DFT results

PBEsol predicts that Al8C3Ge3 (C2/m, no. 12) has an average distance from the Ge site to the atoms in its nearest-neighbour shell of 2.526 Å. PBE gives ZnGeN2 (P3m1) (on the lattice of ZnSiN2) (remark: doubtful) an average distance from the Ge site to the atoms in its nearest-neighbour shell of 1.755 Å.